When YAgGa in P63/mmc is calculated with HSE06 hybrid DFT (remark: doubtful: it includes the strain energy of another functional's geometry), the ΔHf is -0.54 eV/atom.